Simulation summary

phosphorus-doped ZnTe containing 3 mol% MgTe, with a dopant concentration of 10^18.3 cm⁻³, after growth in 10^0 bar of hydrogen at 1000 °C and anion share 0.55 followed by annealing at 450 °C / VASP (PBEsol with hybrid band edges) (remark: in holes, at the solubility limit) / doping limit in cm⁻³ (log10): 19.07
ZnO, doped with 10^18 cm⁻³ Li, grown at 1300 °C with anion share 0.8 and 10^0 bar of hydrogen, annealed at 1000 °C / VASP (PBEsol with hybrid band edges) (remark: hydrogen from H2 or its compound with the anion, whichever gives it the lower chemical potential) / acceptor level above the valence band maximum: 0.400 eV
BaAc2Pd3 [Cmcm, no. 63] / r²SCAN+rVV10 / E_form: -0.74 eV per atom
RbPb2F5 [I4/mcm, no. 140] / r²SCAN+rVV10 / net magnetization: 0.00 μ_B/atom
CuIn [P6/mmm, no. 191] / r²SCAN / ρ_calc: 8.08 g/cm³ / energy above the convex hull of competing phases: 0 meV atom⁻¹ / cohesive energy per atom: 3.20 eV per atom / electronic density of states at the Fermi level N(EF): 0.30 per eV per atom
LuOsGe [Pnma, no. 62] / r²SCAN / E_form: -0.58 eV per atom
Zr2InCBi [R3m, no. 160] / r²SCAN / ρ_calc: 8.26 g/cm³ / energy above the convex hull of competing phases: 73 meV atom⁻¹ / cohesive energy per atom: 5.34 eV per atom / electronic density of states at the Fermi level N(EF): 0.38 per eV per atom
In2O3: In2O3 with 1 Ga, 1 O and 1 H added, and 1 In removed, in charge state +1, structure e79d86 / our DFT code (PBEsol) / E_rel (start = 0): -0.29 eV
Be2(PO4)I [R-3] / r²SCAN / cell volume per atom: 15.7 Å³/atom
cubic SrF2 [Fm-3m, no. 225] / TASK / calculated difference between the minimum direct gap and the fundamental gap with the TASK functional: 0.09 eV
HgGa2SeS3 [P1, no. 1], (112) slab / r²SCAN+rVV10 / semi-local DFT ionization potential (IP): 6.63 eV / electron affinity at the semilocal level: 4.71 eV
SrO2 [I4/mmm, no. 139] / HSE / calculated band-gap energy: 4.68 eV
TlSbO3 [R-3, no. 148] / G₀W₀@r²SCAN / calculated G₀W₀ quasiparticle band gap: 4.12 eV
Ac3Th6C7 [P-3m1, no. 164] / r²SCAN+rVV10 / ρ_calc: 9.79 g/cm³ / energy above the convex hull of competing phases: 36 meV atom⁻¹ / cohesive energy per atom: 6.79 eV per atom / electronic density of states at the Fermi level N(EF): 0.43 per eV per atom
ZrIr2Zn [Fm-3m], (110) surface / r²SCAN / work function Φ: 4.46 eV
SmRh6As4 [P-6m2, no. 187] / r²SCAN (remark: 4f moments left out) / net magnetization: 0.00 μ_B/atom